We ran SevenNet-0 (machine-learned potential) on AgNiZn in P-62m and found that its volume is 14 Å³/atom.

When CdMgO$_{4}$Zn$_{2}$ in No. 160 is calculated with SevenNet-0 (machine-learned potential), the lowest optical phonon at the zone centre (negative if imaginary) is 47.21 cm⁻¹.

When Al$_{4}$AsGa$_{2}$PSb$_{4}$ in No. 156 ((0001) in-plane biaxial strain of -2.4%) is calculated with GGA-PBE, the energy relative to the unstrained cell is 12.71 meV/atom and the mean in-plane stress, positive in tension is -3.173 GPa.

We ran SCAN on ordered Sn$_{0.5}$Ge$_{0.5}$O$_{2}$ in No. 150 (under an applied pressure of 0.5 GPa) and found that its electron effective mass is 0.43 m_e.

We ran LDA on TiCo2Ta in P4/mmm and found that its density of states within about 0.4 eV of the Fermi level is 1.369 states/eV per atom and its largest spin moment on one atom is 0.388 μB.

We ran PBE+D3(BJ) on BiSSbTe$_{2}$ in No. 160 ((0001) in-plane biaxial strain of +1.2%) and found that its electron effective mass is 0.19 m_e.

We ran r²SCAN on BiMnS$_{3}$ in No. 12 and found that its theoretical smallest direct gap is 0.972 eV.

We ran r²SCAN on Hf$_{2}$O$_{6}$Th in No. 12 and found that its static dielectric constant is 17.

We ran GGA-PBE on B$_{3}$LuO$_{6}$ in No. 5 and found that its electron effective mass is 0.61 m_e.

When Ge$_{2}$S$_{5}$Sb$_{2}$ in No. 8 ((001) in-plane biaxial strain of -1%) is calculated with MACE-MPA-0 (machine-learned potential), the volume is 25 Å³/atom.

When a sheet of ZrSnSe4 is calculated with LDA, the work function is 6.0 eV.

When MnNbSi$_{2}$ in No. 4 (uniaxial [010] strain of +1.6%) is calculated with GGA-PBEsol, the volume is 14 Å³/atom.